DFT results

## ordered MoS1.5Te0.5 [Cm]
GLLB-SC results
average electron effective mass: 0.63 mₑ

## Si2SnC [P31m]
DFT (PBE) results
average electron effective mass: 0.34 mₑ